## monoclinic ZrO2 (space group P21/c), Pb on Zr's site, in its lowest form at each charge
r²SCAN results
remark: not checked against measurements
P_min (q = -2, E_F at VBM), lowest principal value of the elastic dipole tensor P_ij (P > 0 for expansion): 12.7 eV
P_2 (principal elastic dipole components ordered P_1 ≤ P_2 ≤ P_3, positive = expansive), q = -2, E_F = E_VBM: 19.9 eV
largest eigenvalue of the defect force-dipole tensor at charge -2, with the Fermi level at the valence band edge (positive when the defect expands the lattice): 26.8 eV

## A-La2O3, nearest-neighbor V_{La}–Ge_{La} pair, in its lowest form at each charge
DD-r²SCAN results
remark: not checked against measurements
P_min (q = -2, E_F at VBM), lowest principal value of the elastic dipole tensor P_ij (P > 0 for expansion): -9.0 eV
P_2 (principal elastic dipole components ordered P_1 ≤ P_2 ≤ P_3, positive = expansive), q = -2, E_F = E_VBM: -4.4 eV
largest eigenvalue of the defect force-dipole tensor at charge -2, with the Fermi level at the valence band edge (positive when the defect expands the lattice): 2.2 eV

## quartz (O2Si) (space group P3_221), N_{i} center, in its lowest form at each charge
r²SCAN results
remark: not checked against measurements
P_min (q = -1, E_F at VBM), lowest principal value of the elastic dipole tensor P_ij (P > 0 for expansion): -9.5 eV
P_2 (principal elastic dipole components ordered P_1 ≤ P_2 ≤ P_3, positive = expansive), q = -1, E_F = E_VBM: 3.7 eV
largest eigenvalue of the defect force-dipole tensor at charge -1, with the Fermi level at the valence band edge (positive when the defect expands the lattice): 4.5 eV

## BN (space group F-43m), nearest-neighbor H_{i}–C_{N} pair, in its lowest form at each charge
DD-r²SCAN results
remark: the pair may not be bound; not checked against measurements
P_min (q = -2, E_F at VBM), lowest principal value of the elastic dipole tensor P_ij (P > 0 for expansion): 16.2 eV
P_2 (principal elastic dipole components ordered P_1 ≤ P_2 ≤ P_3, positive = expansive), q = -2, E_F = E_VBM: 17.2 eV
largest eigenvalue of the defect force-dipole tensor at charge -2, with the Fermi level at the valence band edge (positive when the defect expands the lattice): 22.5 eV

## wurtzite AlN (space group P63mc), B on Al's site next to Si on Al's site, in its lowest form at each charge
DD-r²SCAN results
remark: not checked against measurements
P_min (q = -1, E_F at VBM), lowest principal value of the elastic dipole tensor P_ij (P > 0 for expansion): -13.6 eV
P_2 (principal elastic dipole components ordered P_1 ≤ P_2 ≤ P_3, positive = expansive), q = -1, E_F = E_VBM: -10.5 eV
largest eigenvalue of the defect force-dipole tensor at charge -1, with the Fermi level at the valence band edge (positive when the defect expands the lattice): 5.8 eV

## θ-Al2O3 (space group C2/m), N on O's site next to a vacancy of O, in the lowest form on its migration path
PBEsol results
remark: a rival form or path lies close; not checked against measurements
P_min (q = +1, E_F at VBM), lowest principal value of the elastic dipole tensor P_ij (P > 0 for expansion): 1.0 eV
P_2 (principal elastic dipole components ordered P_1 ≤ P_2 ≤ P_3, positive = expansive), q = +1, E_F = E_VBM: 2.8 eV
largest eigenvalue of the defect force-dipole tensor at charge +1, with the Fermi level at the valence band edge (positive when the defect expands the lattice): 8.7 eV

## c-In2O3, nearest-neighbor N_{O}–N_{O} pair, in its lowest form at each charge
HSE06 results
remark: the supercell may bias an open shell's anisotropy; not checked against measurements
P_min (q = +1, E_F at VBM), lowest principal value of the elastic dipole tensor P_ij (P > 0 for expansion): -1.7 eV
P_2 (principal elastic dipole components ordered P_1 ≤ P_2 ≤ P_3, positive = expansive), q = +1, E_F = E_VBM: 5.2 eV
largest eigenvalue of the defect force-dipole tensor at charge +1, with the Fermi level at the valence band edge (positive when the defect expands the lattice): 9.1 eV

## zinc-blende GaAs (space group F-43m), interstitial As, in its lowest form at each charge
HSE06 results
P_min (q = +1, E_F at VBM), lowest principal value of the elastic dipole tensor P_ij (P > 0 for expansion): 9.3 eV
P_2 (principal elastic dipole components ordered P_1 ≤ P_2 ≤ P_3, positive = expansive), q = +1, E_F = E_VBM: 10.4 eV
largest eigenvalue of the defect force-dipole tensor at charge +1, with the Fermi level at the valence band edge (positive when the defect expands the lattice): 21.2 eV

## 4H-CSi, nearest-neighbor O_{i}–N_{i} pair, in its lowest form at each charge
HSE06 results
remark: not checked against measurements
P_min (q = -1, E_F at VBM), lowest principal value of the elastic dipole tensor P_ij (P > 0 for expansion): 16.0 eV
P_2 (principal elastic dipole components ordered P_1 ≤ P_2 ≤ P_3, positive = expansive), q = -1, E_F = E_VBM: 17.1 eV
largest eigenvalue of the defect force-dipole tensor at charge -1, with the Fermi level at the valence band edge (positive when the defect expands the lattice): 40.0 eV

## diamond (C), Ga_{C} center, in its lowest form at each charge
HSE06 results
P_min (q = +1, E_F at VBM), lowest principal value of the elastic dipole tensor P_ij (P > 0 for expansion): 28.0 eV
P_2 (principal elastic dipole components ordered P_1 ≤ P_2 ≤ P_3, positive = expansive), q = +1, E_F = E_VBM: 28.0 eV
largest eigenvalue of the defect force-dipole tensor at charge +1, with the Fermi level at the valence band edge (positive when the defect expands the lattice): 38.2 eV

## C54-Si2Ti, Zr_{Ti} center
PBEsol results
remark: not checked against measurements
lowest principal elastic dipole moment (positive sign: defect expands the lattice): 6.2 eV
intermediate eigenvalue of the elastic dipole tensor (positive for lattice expansion): 7.8 eV
largest eigenvalue of the defect force-dipole tensor (positive when the defect expands the lattice): 8.3 eV

## zinc-blende GeSi (space group F-43m), nearest-neighbor V_{Si}–V_{Ge} pair, an ordered alloy, in its lowest form at each charge
DD-r²SCAN results
remark: the spin is unsure; not checked against measurements
P_min (q = -3, E_F at VBM), lowest principal value of the elastic dipole tensor P_ij (P > 0 for expansion): -26.2 eV
P_2 (principal elastic dipole components ordered P_1 ≤ P_2 ≤ P_3, positive = expansive), q = -3, E_F = E_VBM: -14.5 eV
largest eigenvalue of the defect force-dipole tensor at charge -3, with the Fermi level at the valence band edge (positive when the defect expands the lattice): -12.9 eV

## sinoite (N2OSi2), Cu_{i} center, in the lowest form on its migration path
DD-r²SCAN results
remark: not checked against measurements
P_min (q = +1, E_F at VBM), lowest principal value of the elastic dipole tensor P_ij (P > 0 for expansion): -7.4 eV
P_2 (principal elastic dipole components ordered P_1 ≤ P_2 ≤ P_3, positive = expansive), q = +1, E_F = E_VBM: -6.9 eV
largest eigenvalue of the defect force-dipole tensor at charge +1, with the Fermi level at the valence band edge (positive when the defect expands the lattice): -5.1 eV

## hexagonal GaN, Mn_{Ga} center, in its lowest form at each charge
HSE06 results
remark: not checked against measurements
P_min (q = -1, E_F at VBM), lowest principal value of the elastic dipole tensor P_ij (P > 0 for expansion): 4.8 eV
P_2 (principal elastic dipole components ordered P_1 ≤ P_2 ≤ P_3, positive = expansive), q = -1, E_F = E_VBM: 4.8 eV
largest eigenvalue of the defect force-dipole tensor at charge -1, with the Fermi level at the valence band edge (positive when the defect expands the lattice): 6.8 eV

## diamond cubic Si, nearest-neighbor Cu_{i}–B_{Si} pair, in its lowest form at each charge
DD-r²SCAN results
P_min (q = 0), lowest principal value of the elastic dipole tensor P_ij (P > 0 for expansion): -7.4 eV
middle principal value of the elastic dipole tensor P_ij at q = 0 (positive = expands the crystal): -6.2 eV
elastic dipole tensor, max. principal value (q = 0, > 0 for expansion): -6.2 eV

## periclase (MgO), P_{O} center, in its lowest form at each charge
DD-r²SCAN results
remark: the supercell may bias an open shell's anisotropy; not checked against measurements
P_min (q = +1, E_F at VBM), lowest principal value of the elastic dipole tensor P_ij (P > 0 for expansion): 17.4 eV
P_2 (principal elastic dipole components ordered P_1 ≤ P_2 ≤ P_3, positive = expansive), q = +1, E_F = E_VBM: 17.4 eV
largest eigenvalue of the defect force-dipole tensor at charge +1, with the Fermi level at the valence band edge (positive when the defect expands the lattice): 27.9 eV

## GaInO4Zn (space group P2/m), nearest-neighbor Si_{Ga}–N_{O} pair, with its cations ordered, in its lowest form at each charge
r²SCAN results
remark: not checked against measurements
P_min (q = 0), lowest principal value of the elastic dipole tensor P_ij (P > 0 for expansion): -6.7 eV
middle principal value of the elastic dipole tensor P_ij at q = 0 (positive = expands the crystal): -4.1 eV
elastic dipole tensor, max. principal value (q = 0, > 0 for expansion): -0.5 eV

## theta-Al2Cu, Pd_{Cu} center
r²SCAN results
remark: not checked against measurements
lowest principal elastic dipole moment (positive sign: defect expands the lattice): 3.1 eV
intermediate eigenvalue of the elastic dipole tensor (positive for lattice expansion): 3.1 eV
largest eigenvalue of the defect force-dipole tensor (positive when the defect expands the lattice): 4.3 eV

## HfO4Zr (space group Pc), nearest-neighbor F_{O}–F_{O} pair, an ordered alloy, in its lowest form at each charge
DD-r²SCAN results
remark: not checked against measurements
P_min (q = -2, E_F at VBM), lowest principal value of the elastic dipole tensor P_ij (P > 0 for expansion): -4.1 eV
P_2 (principal elastic dipole components ordered P_1 ≤ P_2 ≤ P_3, positive = expansive), q = -2, E_F = E_VBM: 9.2 eV
largest eigenvalue of the defect force-dipole tensor at charge -2, with the Fermi level at the valence band edge (positive when the defect expands the lattice): 19.0 eV

## monoclinic HfO2 (space group P2_1/c), Be_{i} center, in the lowest form on its migration path
r²SCAN results
remark: a rival form or path lies close; not checked against measurements
P_min (q = +2, E_F at VBM), lowest principal value of the elastic dipole tensor P_ij (P > 0 for expansion): -3.7 eV
P_2 (principal elastic dipole components ordered P_1 ≤ P_2 ≤ P_3, positive = expansive), q = +2, E_F = E_VBM: 2.9 eV
largest eigenvalue of the defect force-dipole tensor at charge +2, with the Fermi level at the valence band edge (positive when the defect expands the lattice): 13.7 eV

## β-Ga2O3 (space group C2/m), Br on O's site, in its lowest form at each charge
HSE06 results
remark: not checked against measurements
P_min (q = +1, E_F at VBM), lowest principal value of the elastic dipole tensor P_ij (P > 0 for expansion): 12.5 eV
P_2 (principal elastic dipole components ordered P_1 ≤ P_2 ≤ P_3, positive = expansive), q = +1, E_F = E_VBM: 14.2 eV
largest eigenvalue of the defect force-dipole tensor at charge +1, with the Fermi level at the valence band edge (positive when the defect expands the lattice): 20.0 eV

## alpha-quartz GeO2 (space group P3_121), B_{Ge} center, in its lowest form at each charge
HSE06 results
remark: the supercell may bias an open shell's anisotropy; not checked against measurements
P_min (q = 0), lowest principal value of the elastic dipole tensor P_ij (P > 0 for expansion): -5.2 eV
middle principal value of the elastic dipole tensor P_ij at q = 0 (positive = expands the crystal): -3.4 eV
elastic dipole tensor, max. principal value (q = 0, > 0 for expansion): 1.9 eV

## Rh (space group Fm-3m), He_{i} center, in the lowest form on its migration path
PBEsol results
remark: this method missed its lab check
lowest principal elastic dipole moment (positive sign: defect expands the lattice): 10.0 eV
intermediate eigenvalue of the elastic dipole tensor (positive for lattice expansion): 13.9 eV
largest eigenvalue of the defect force-dipole tensor (positive when the defect expands the lattice): 13.9 eV

## hcp Ru, Mo_{Ru} center
PBEsol results
remark: this method missed its lab check
lowest principal elastic dipole moment (positive sign: defect expands the lattice): 3.8 eV
intermediate eigenvalue of the elastic dipole tensor (positive for lattice expansion): 3.8 eV
largest eigenvalue of the defect force-dipole tensor (positive when the defect expands the lattice): 4.5 eV